compound, symmetry, theory, result
YAgF₄, I4₁/amd, r2SCAN, mean Bader basin volume (Ag) 18.4 Å³; mean Bader basin volume (Y) 12.1 Å³; mean Bader basin volume (F) 13.5 Å³
Y(NH₃)Br₃, P-1, r²SCAN+rVV10, distance to the next valence band 0.01 eV